At the LDA level, ScGe2TaO6 [Amm2] (remark: doubtful: it includes the strain energy of another functional's geometry) shows a formation energy of -2.61 eV per atom.
At the BEEF-vdW level, AlZn2Pt [P6_3/mmc] shows a formation energy of -0.48 eV per atom.
At the PBEsol level, InRhCuHf [F-43m] shows a formation energy of -0.45 eV per atom.
At the LDA level, PdMoZr2 [Fm-3m] shows a formation energy of -0.39 eV per atom.
According to rev-vdW-DF2, Au2SrSiS3Se [P1] (remark: doubtful: it includes the strain energy of another functional's geometry) has a formation energy of -0.82 eV per atom.
According to HSE06, CaH4O2Br2 [C2/m] has a formation energy of -1.49 eV per atom.
At the RPA@r²SCAN level, NiSiGe [F-43m] shows a formation energy of -0.13 eV per atom.
According to r2SCAN, TaVGe [P-62m] has a formation energy of -0.43 eV per atom.